Computed values

At the DFT-LDA level, GeOZr3 (Cmcm) shows a D(E) averaged from about 0.2 eV below to about 0.2 eV above E_F of 0.406 states/eV per atom.
According to HSE06+D3(BJ), a two-dimensional structure of I7Nb3Te (P3m1) (2 layers) (remark: doubtful) has an ionization potential (IP) of 4.6 eV.